First-principles data

ZrN2O6F2 (P-3m1); r²SCAN+D3(BJ); ΔEf: -1.0 eV/atom
yttrium lutetium gallium boride (Y3LuGa2B2) (Cm); HSE06 hybrid DFT (remark: doubtful: the cell and its end members may not have kept one structure); energy of mixing ΔE_mix (reference states: Y3LuB4 and Y3LuGa4, both in space group Cm): 197.3 meV/atom